- RaNbO3 (Pm-3m): r2SCAN volume per atom 14.2 A^3/atom
- V2Fe (I4/mmm): r2SCAN volume per atom 12.8 A^3/atom
- Sc4Rh3Sn (R-3m): r2SCAN volume per atom 18.1 A^3/atom
- Cd7GaP16 (P1): r2SCANh volume per atom 23.0 A^3/atom